Simulation summary

PET-OMAD-S (machine-learned potential) gives the cubic La-In compound LaIn3 (111) surface (space group Pm-3m, #221) (d_slab = 8.3 Å) a surface formation energy of 0.65 J/m².
DFT (LDA) gives a neutral vacancy on the silicon sublattice (V_Si) (next to 3 Mo, 5 Si and 2 W) in monoclinic tungsten molybdenum silicide (W2MoSi6) (space group C2/m, #12) (pure-element reservoirs, 27-atom supercell) (remark: doubtful: it includes the strain energy of another functional's geometry) a defect formation enthalpy ΔH_f of 3.21 eV.
optB88-vdW predicts that mercury replacing aluminum (Hg_Al) in orthorhombic InAlPAs (space group Pmm2, #25) (site fraction 1/8) has a calculated widest band gap in the vicinity of the Fermi level of 1.040 eV and a calculated gap between the highest occupied and lowest unoccupied levels of 0.000 eV.
SCAN gives a sheet of BN (space group P-6m2) (3 layers) an E_vac − E_VBM of 6.02 eV.
DFT-PBE gives the (111) surface of Cs2SnI6 (space group Fm-3m) (7.0 Å film) a surface formation energy of 0.04 J/m².
DFT-PBE predicts that a neutral vacancy on the hydrogen sublattice (V_H) (1-fold site) in orthorhombic BaTiTe2H2 (space group Pmm2, #25) (biaxially strained by +0.75% in the (100) plane (ordered-cell indices), supercell of 24 atoms, chemical potentials of the pure elements) has a defect formation enthalpy ΔH_f of 0.21 eV.
DFT-PBEsol gives trigonal magnesium zinc oxide (MgZn5O6) (space group P31m, #157) a ΔH_f of -1.70 eV atom⁻¹.
DFT (r2SCAN) gives a neutral vacancy on the lead sublattice (V_Pb) in tetragonal lead germanide (PbGe3) (space group P-4m2, #115) (Ge-rich environment, 32 atoms per supercell) (remark: doubtful: it includes the strain energy of another functional's geometry) a defect formation enthalpy ΔH_f of 2.79 eV.
RPBE predicts that bromine replacing selenium (Br_Se) (site 1 of 2) in monoclinic Ge2SSe3 (space group C2, #5) (doped at 1 in 18, biaxially strained by +2% in the (100) plane (tetragonal {001})) (remark: doubtful: it includes the strain energy of another functional's geometry) has an energy of substitution of 0.37 eV.
DFT-PBEsol predicts that the K2NiF4-type barium orthoplumbate (001) surface (d_slab = 13.3 Å) has an E_vac − E_VBM of 4.08 eV.
DFT-PBEsol predicts that a sheet of Bi2Te3 (bismuth telluride) has an electron affinity (EA) of 4.61 eV.
MACE-MPA-0+D3(BJ) (machine-learned potential) predicts that trigonal yttrium scandium aluminum nitride (YScAlN3) (space group P3m1, #156) has a cell volume per atom of 11.2 Å3/atom.